Simulation summary

Compound, System, Functional, Remark, ¹¹⁵In C_Q [MHz]
amorphous form of InGaZnO4, "In atom (bonded to 5 O at 2.09 to 2.31 Å), defect-free, quenched sample 8", LAK on r2SCAN geometries, "such values missed their lab check, which had only other elements; a learned potential made the glass", 434